Task: estimate the DFT-HSE06 result for the Cu–N complex (Cuᵢ–N_{O}) in low quartz (silica) (charge +2, spin 1, about C1 symmetry, nucleus: O with 2 Si at 1.68 Å and 1 Cu at 1.91 Å, 3.75 Å from the atom with the most spin).
Answer: net p spin on the atom (in its PAW sphere) 0.030 electrons